Within DFT-HSE06, an N vacancy decorated with 2 H atoms in the interfacial region of Si3N4 on the polar faces of GaN (1.4 Å from the N-face GaN (000-1) interface (interface 2) into the amorphous Si3N4) (remark: one site in one model; not checked against measurements) is found to have a −ΔE for the capture of 2 free H atoms, with q = +1 before and after capture of 6.05 eV and an energy released on binding 2 free H atoms, EF = E_CBM of GaN of 5.14 eV.
Within DFT-PBEsol, the band of the O-H stretch of OH bonded to three Zn (3 modes per cell) at the reacting site before the step O-H* + HfCl4 → O-HfCl3* + HCl on ZnO(0001) (wurtzite, hydroxylated, bridging OH 5.6/nm²) (1.1 nm² surface cell) (remark: the slab has an unscreened polarization field) is found to have a mean bond length ⟨r⟩ of the stretching bonds of 0.971 Å.
Within DFT-r2SCAN, F bound to the Hf vacancy in HfC (space group No. 225) (F at Hf vacancy, 5 Hf and 1 C neighbours, host C displaced off lattice sites, vacancy formation included, F from HF releasing H2, elemental Hf reference) (remark: not checked against measurements) is found to have a heat of solution without zero-point correction of 6.52 eV and an E_sol (with ZPE) of 6.45 eV.
Within HISS, a substitutional Fe impurity at the Mg site (Fe_Mg) in MgO (N↑ − N↓ equivalent to 4 μB at q = +2 and 5 μB at q = +1) (remark: such barriers missed their lab check, and real ones can be far lower) is found to have a ΔEb for hole capture, q = +1 (classical, from potential energy curves along the configuration coordinate) of 0.19 eV.
Within DFT-HSE06, Rh on Zr's site in HfZrO4 (space group P21) (an ordered alloy, with the pure elements as reservoirs) (remark: a hybrid suits this metal reservoir poorly; not checked against measurements) is found to have a charge-state -2 formation energy (EF at the VB maximum) of 15.30 eV and a charge-state -3 formation energy (EF at the VB maximum) of 19.46 eV.
Within rev-vdW-DF2//r²SCAN+rVV10, the reaction N-H* + SiMe2Cl2 → N-SiMe2Cl* + HCl (first ligand exchange) on β-Si3N4(0001) with 6.0 NH2 and 6.0 NH per nm² (1.50 nm² cell) (remark: r2SCAN+rVV10 missed its lab check on barriers) is found to have a forward barrier from the adsorbed state of 0.69 eV and a barrier height measured from the separated reactants of 0.27 eV.
Within optB86b-vdW on r²SCAN geometries, Cr dissolved in TiN (space group No. 225) (element-rich limits at μi = μi(pure element) or where a vacancy formation energy reaches zero, other compounds neglected) (remark: not checked against measurements) is found to have an activation energy for interstitial diffusion at equilibrium under Ti-rich conditions, referenced to the most stable site of 6.08 eV and an activation energy for interstitial diffusion at equilibrium under N-rich conditions, referenced to the most stable site of 8.59 eV.
the reaction Rh(CH2CHCH2)* + O* → Rh(CH2CHCH)* + OH* on Rh(100) was studied in harmonic transition-state theory on r²SCAN+rVV10//rev-vdW-DF2 (remark: the same calculation in rev-vdW-DF2 missed its lab check on barriers), where its log10 of the forward rate constant in s⁻¹ at 200 °C, per site at unit coverages equals 3.0, its log10 of the forward rate constant in s⁻¹ at 300 °C, per site at unit coverages equals 4.6, its log10 of the forward rate constant in s⁻¹ at 400 °C, per site at unit coverages equals 5.7 and its lg(k_rev/s⁻¹) at 300 °C, site-normalised, unit coverages equals 3.9.
Within HSE06 on r²SCAN geometries, an O atom (bonded to 2 In and 2 Ga; 3.52 Å from the defect) at an O vacancy (charge +2; the missing O was bonded to 4 In; nearest metals In at 2.2 Å, In at 2.4 Å, In at 2.6 Å, Ga at 2.7 Å and In at 2.8 Å) in In-Ga-Zn oxide (amorphous, 2:3:1 metal atomic ratio) (remark: such values missed their lab check; a learned potential made the glass; the sign means little, as η is near 1) is found to have a ¹⁷O QCC (C_Q) of -2.89 MHz.
Within rev-vdW-DF2, Mo(N(CH3)2)3(NH3)* → Mo(N(CH3)2)3(NH2)* + H* on Mo/N-terminated β-Mo2N(001) (remark: the barrier may be too low, as DFT didn't follow the whole path) is found to have a nitrogen-hydrogen distance in the activated complex (bond being broken) of 1.31 Å, an absolute value of the transition-state imaginary frequency, frozen slab of 1220 cm^-1, a net adsorbate charge at the transition state from Bader analysis of -0.75 e and a ZPVE correction to the forward barrier height of -0.09 eV.
Within DD-r²SCAN + one-dimensional multiphonon theory with HSE06 coupling, Mg on Sn's site in rutile SnO2 (space group P42/mnm) (net spin 1 μB at charge -1 and 0 μB at charge -2) (remark: the carrier changes its orbital on the way; from an extrapolated curve; near or past the s-wave limit, so it only shows fast capture; such values missed their lab check badly, and real capture can be far faster) is found to have a direct MPE hole capture cross section at 300 K (initial charge -2) of 3.6e-13 cm².
NH3* → NH2* + H* on acac-precovered Ru(10-15) (1.8 acac/nm²) (1.69 nm² cell, acac: acetylacetonate) was studied in rev-vdW-DF2 (remark: this method missed its lab check on clean surfaces' barriers; the clean surface's cell may differ in width), where its transition-state energy relative to that on the clean surface, both referenced to the gas phase equals -0.02 eV.
Within DFT-r2SCAN, Mo migration by the interstitial mechanism in HfB2 (space group P6/mmm) is found to have a Mo magnetic moment in the lowest-energy configuration of 0 μ_B, a ground-state relaxation volume of 30.8 Å^3, a minimum Mo-B distance in the ground state of 1.96 Å and a minimum Mo-Hf distance in the ground state of 2.47 Å.
Ni diffusing interstitially in CaF2 (space group No. 225) (path: the lowest for long-range travel, charge +2) was studied in DFT-HSE06 (remark: a rival form or path lies close; the supercell may bias an open shell's anisotropy; not checked against measurements), where its lowest slope of migration energy vs. tensile biaxial strain in the (001) plane among hop orientations equals -124 meV/%, its dE_m/dε for in-plane biaxial strain, (001) plane (ε > 0 in tension, max. over orientations) equals -46 meV/%, its (∂Em/∂ε)_min over orientations, uniaxial stress along [110], tension positive equals -116 meV/% and its largest (most positive) strain coefficient of the migration energy among orientations, under uniaxial tension along [110] equals 53 meV/%.
XeF2 on unpassivated GaN(10-10) (coverage 1.01 per nm², reacted: split into Xe (unbound) and 2 × F (on Ga), 2 Xe-F bonds opened) was studied in r²SCAN+rVV10 (remark: not checked against measurements; other products may be lower), where its reactive adsorption energy relative to the gas-phase molecule (negative = exothermic) equals -5.33 eV.
An O atom (neighbours In at 2.12 Å (which has 5 O), In at 2.15 Å (5 O), In at 2.21 Å (5 O), In at 2.58 Å (7 O)) in amorphous In-Ga oxide (In:Ga = 3:1) (defect-free, quenched sample 5, 1 eV broadening, energy scale calibrated to ZnO's measured peak) was studied in r²SCAN with a full core hole (remark: not checked against measurements; a learned potential made the glass), where its σ_peak (O K-edge absorption, 1st of 4 peaks) equals 1.01 Mb, its X-ray absorption cross-section σ at the 2nd of 4 O K-edge peaks equals 0.85 Mb, its O K-edge absorption cross section at the 3rd of 4 peaks equals 0.46 Mb and its σ_abs at the 4th of 4 O K-edge maxima equals 0.44 Mb.